Computed values

r2SCAN+rVV10 run on I4̄2d CuGaS₂(101) with a P2₁/c XeF₄(102̄) overlayer finished: W_sep = 1.43 J/m², minimum distance across the interface d_min = 1.85 Å, interface dipole = 3.15 eV
r2SCAN meta-GGA run on Ca₂Au₂Pb [P4/mbm] finished: ρ = 9.09 g/cm3, energy relative to competing phases = -14 meV per atom, cohesive energy Ec = 3.53 eV atom⁻¹, density of states at the Fermi energy = 0.37 per eV per atom
r2SCAN meta-GGA run on a-Zr₀.₉Si₀.₁O₂ on top of 4H-SiC (remark: a learned potential made the glass) finished: gate insulator density ρ_ins = 4.92 g/cm3, ε_inf (insulator) = 4.24
r2SCAN+rVV10 with HSE06 band edges run on P63/mmc Re(10-10) on C2/m In2Si2O7(110) (remark: this method failed a lab check: a barrier's change between two metals on one substrate) finished: n-type SBH = 0.548 eV, p-type SBH = 4.23 eV
a dielectric-dependent hybrid + SOC run on KTaO₃/Ca₀.₅Pb₀.₅SnO₃ heterostructure grown on SrTiO₃(001) finished: VBO (KTaO₃ relative to Ca₀.₅Pb₀.₅SnO₃) = -1.07 eV, theoretical band gap of KTaO₃ = 3.85 eV, theoretical band gap of Ca₀.₅Pb₀.₅SnO₃ = 3.51 eV
r2SCAN+rVV10 run on Sb(0001) on Nb2O5(110) (B-type pentoxide structure) finished: equilibrium interfacial distance d0 = 2.43 Å
r2SCAN+rVV10 with HSE06 band edges run on P6₃/mmc CuAlO₂(112̄0) with a R3̄ CaMgC₂O₆(101̄1) overlayer finished: VBO (CaMgC₂O₆ relative to CuAlO₂) = -2.73 eV, CBO (CaMgC₂O₆ relative to CuAlO₂) = 0.964 eV
r2SCAN+rVV10 run on P63/mmc V2AlC(0001) on P-3m1 BaMg2Sb2(0001), fit 2 finished: minimum distance across the interface d_min = 2.70 Å, interface dipole = 1.78 eV